Calculated properties

GGA-PBEsol predicts that inverse Heusler GaNiMn2 in F-43m (remark: doubtful: the cell is unstable against strain in DFT) has an elastic constant C11 of 126.6 GPa, an elastic constant C12 of 171.8 GPa and an elastic constant C44 of 125.1 GPa.

GGA-PBEsol predicts that tetragonal SnZrSc in I4mm (remark: doubtful: the cell is unstable against strain in DFT) has an elastic constant C11 of 88.81 GPa, an elastic constant C12 of 118.5 GPa, an elastic constant C13 of 74.33 GPa, an elastic constant C33 of 111.1 GPa and an elastic constant C44 of 58.16 GPa.

GGA-PBEsol predicts that cubic ZnRa2SeO6 in Fm-3m (remark: doubtful: the cell is unstable against strain in DFT) has an elastic constant C11 of 116.5 GPa, an elastic constant C12 of 126.7 GPa and an elastic constant C44 of 88.74 GPa.

GGA-PBEsol predicts that tetragonal Au2MgO4 in I4_1/a (remark: doubtful: the cell is unstable against strain in DFT) has an elastic constant C11 of 228.0 GPa, an elastic constant C12 of 66.23 GPa, an elastic constant C13 of 60.19 GPa, an elastic constant C33 of 160.3 GPa and an elastic constant C44 of 48.82 GPa.

GGA-PBEsol gives rhombohedral CuInSe2 in R-3m an elastic constant C11 of 60.98 GPa, an elastic constant C12 of 28.84 GPa, an elastic constant C13 of 42.50 GPa, an elastic constant C33 of 183.7 GPa and an elastic constant C44 of 1.47 GPa.

PET-MAD-S 1.6 (machine-learned potential) predicts that Zr2RhAu in P4/mmm (remark: doubtful: it relaxed to a cell whose proportions differ from the given one's by over 8%) has an elastic constant C11 of 158.7 GPa, an elastic constant C12 of 96.77 GPa, an elastic constant C13 of 134.9 GPa, an elastic constant C33 of 178.1 GPa and an elastic constant C44 of 39.22 GPa.

PET-MAD-S 1.6 (machine-learned potential) gives hexagonal CuInCa2P2 in P-6m2 an elastic constant C11 of 64.93 GPa, an elastic constant C12 of 97.34 GPa, an elastic constant C13 of 31.85 GPa, an elastic constant C33 of 62.25 GPa and an elastic constant C44 of 23.25 GPa.

PET-OMat-S (machine-learned potential) predicts that tetragonal Al4CuIr in I422 has an elastic constant C11 of 141.4 GPa, an elastic constant C12 of 144.5 GPa, an elastic constant C13 of 78.47 GPa, an elastic constant C33 of 170.0 GPa and an elastic constant C44 of 14.93 GPa.

GGA-PBEsol gives trigonal Ca2AsH in P-3m1 (remark: doubtful: the cell is unstable against strain in DFT) an elastic constant C11 of 67.72 GPa, an elastic constant C12 of 18.17 GPa, an elastic constant C13 of 0.65 GPa, an elastic constant C33 of 57.57 GPa and an elastic constant C44 of -6.19 GPa.

GGA-PBEsol gives BaSr2Bi2 in P-3m1 an elastic constant C11 of 48.74 GPa, an elastic constant C12 of 21.29 GPa, an elastic constant C13 of 22.84 GPa, an elastic constant C33 of 14.50 GPa and an elastic constant C44 of 20.62 GPa.

HSE06 predicts that Li2GaF5 in P4/mmm (remark: doubtful: the cell is unstable against strain in DFT) has an elastic constant C11 of 63.54 GPa, an elastic constant C12 of 4.94 GPa, an elastic constant C13 of 4.57 GPa, an elastic constant C33 of 158.9 GPa and an elastic constant C44 of -86.94 GPa.

PET-OMat-S (machine-learned potential) gives La2AlTe in P4/mmm an elastic constant C11 of 60.83 GPa, an elastic constant C12 of 66.12 GPa, an elastic constant C13 of 13.33 GPa, an elastic constant C33 of 114.5 GPa and an elastic constant C44 of 9.20 GPa.

MACE-MPA-0 (machine-learned potential) gives tetragonal MgBaO2 in P4/nmm (remark: doubtful: the cell is unstable against strain in DFT) an elastic constant C11 of 87.98 GPa, an elastic constant C12 of 152.5 GPa, an elastic constant C13 of 37.92 GPa, an elastic constant C33 of 150.5 GPa and an elastic constant C44 of 35.23 GPa.

GGA-PBEsol gives rhombohedral Sc2Si3Ge in R-3m (remark: doubtful: the cell is unstable against strain in DFT) an elastic constant C11 of 153.5 GPa, an elastic constant C12 of 113.7 GPa, an elastic constant C13 of 60.87 GPa, an elastic constant C33 of 90.89 GPa and an elastic constant C44 of -19.57 GPa.

MACE-MPA-0+D3(BJ) (machine-learned potential) gives KBa2ReO6 in Fm-3m (remark: doubtful: the cell is unstable against strain in DFT) an elastic constant C11 of 176.1 GPa, an elastic constant C12 of 33.61 GPa and an elastic constant C44 of -0.26 GPa.

PET-OMat-S (machine-learned potential) gives tetragonal Na3KO2 in P-4m2 an elastic constant C11 of 59.86 GPa, an elastic constant C12 of 38.91 GPa, an elastic constant C13 of 13.19 GPa, an elastic constant C33 of 84.53 GPa and an elastic constant C44 of -8.66 GPa.

HISS predicts that rhombohedral Pb3Mg2 in R-3m has an elastic constant C11 of 57.92 GPa, an elastic constant C12 of 28.03 GPa, an elastic constant C13 of 32.95 GPa, an elastic constant C33 of 78.25 GPa and an elastic constant C44 of -1.46 GPa.

MACE-MPA-0+D3(BJ) (machine-learned potential) gives rhombohedral Ga4Sr2BaO9 in R32 (remark: doubtful: the cell is unstable against strain in DFT) an elastic constant C11 of 142.2 GPa, an elastic constant C12 of 223.4 GPa, an elastic constant C13 of 39.18 GPa, an elastic constant C33 of 313.0 GPa and an elastic constant C44 of -557.0 GPa.

MACE-MPA-0 (machine-learned potential) gives rhombohedral K4NaNBr2 in R-3m (remark: doubtful: it relaxed to a cell whose proportions differ from the given one's by over 8%) an elastic constant C11 of 7.18 GPa, an elastic constant C12 of 10.48 GPa, an elastic constant C13 of 9.32 GPa, an elastic constant C33 of 15.08 GPa and an elastic constant C44 of 10.02 GPa.

PET-OMat-S (machine-learned potential) predicts that Au2AgPd2Sn in P-4m2 (remark: doubtful: the cell is unstable against strain in DFT) has an elastic constant C11 of 90.79 GPa, an elastic constant C12 of 108.0 GPa, an elastic constant C13 of 80.82 GPa, an elastic constant C33 of 129.1 GPa and an elastic constant C44 of 30.11 GPa.

GGA-PBEsol gives Ti2PdAg in Fm-3m (remark: doubtful: the cell is unstable against strain in DFT) an elastic constant C11 of 130.8 GPa, an elastic constant C12 of 150.8 GPa and an elastic constant C44 of 37.41 GPa.

GGA-PBEsol predicts that tetragonal Cu2SrTe2 in I4/mmm (remark: doubtful: the cell is unstable against strain in DFT) has an elastic constant C11 of 106.2 GPa, an elastic constant C12 of 17.10 GPa, an elastic constant C13 of 37.76 GPa, an elastic constant C33 of 99.95 GPa and an elastic constant C44 of -14.20 GPa.

GGA-PBEsol gives tetragonal ZnLiPt in I4mm (remark: doubtful: the cell is unstable against strain in DFT) an elastic constant C11 of 83.84 GPa, an elastic constant C12 of 122.8 GPa, an elastic constant C13 of 94.17 GPa, an elastic constant C33 of 144.9 GPa and an elastic constant C44 of 80.21 GPa.

PET-OMAD-S (machine-learned potential) predicts that rhombohedral Ba2BN2I in R-3m has an elastic constant C11 of 60.87 GPa, an elastic constant C12 of 32.34 GPa, an elastic constant C13 of 24.37 GPa, an elastic constant C33 of 54.42 GPa and an elastic constant C44 of -4.01 GPa.

GGA-PBEsol gives tetragonal TlMgP in P4/nmm (remark: doubtful: the cell is unstable against strain in DFT) an elastic constant C11 of 77.34 GPa, an elastic constant C12 of 31.65 GPa, an elastic constant C13 of 31.21 GPa, an elastic constant C33 of 59.01 GPa and an elastic constant C44 of -5.08 GPa.

PET-MAD-S 1.6 (machine-learned potential) predicts that tetragonal AlCuPt2 in P4mm (remark: doubtful: the cell is unstable against strain in DFT) has an elastic constant C11 of 105.7 GPa, an elastic constant C12 of 173.8 GPa, an elastic constant C13 of 152.0 GPa, an elastic constant C33 of 253.2 GPa and an elastic constant C44 of 59.96 GPa.

PET-MAD-S 1.6 (machine-learned potential) predicts that tetragonal ZnCaO2 in P-4m2 (remark: doubtful: the cell is unstable against strain in DFT) has an elastic constant C11 of 170.9 GPa, an elastic constant C12 of 185.2 GPa, an elastic constant C13 of 76.67 GPa, an elastic constant C33 of 65.20 GPa and an elastic constant C44 of 20.82 GPa.

SevenNet-0 (machine-learned potential) gives hexagonal AuAgLi6O2 in P-6m2 an elastic constant C11 of 45.51 GPa, an elastic constant C12 of 48.82 GPa, an elastic constant C13 of 0.07 GPa, an elastic constant C33 of 95.14 GPa and an elastic constant C44 of -10.78 GPa.

PET-OMat-S (machine-learned potential) gives L21 SnPd2Hf an elastic constant C11 of 141.2 GPa, an elastic constant C12 of 143.8 GPa and an elastic constant C44 of 64.97 GPa.

PET-MAD-S 1.6 (machine-learned potential) gives NaF3 in R-3m (remark: doubtful: the cell is unstable against strain in DFT) an elastic constant C11 of 28.94 GPa, an elastic constant C12 of 43.77 GPa, an elastic constant C13 of 19.00 GPa, an elastic constant C33 of 107.1 GPa and an elastic constant C44 of 16.09 GPa.

LDA gives tetragonal MgNaKTe2 in I-4m2 an elastic constant C11 of 41.69 GPa, an elastic constant C12 of 11.11 GPa, an elastic constant C13 of 10.81 GPa, an elastic constant C33 of 40.06 GPa and an elastic constant C44 of -0.24 GPa.

GGA-PBEsol predicts that tetragonal Al2NiMo in P4mm (remark: doubtful: the cell is unstable against strain in DFT) has an elastic constant C11 of 271.4 GPa, an elastic constant C12 of 75.52 GPa, an elastic constant C13 of 106.2 GPa, an elastic constant C33 of 227.0 GPa and an elastic constant C44 of -68.87 GPa.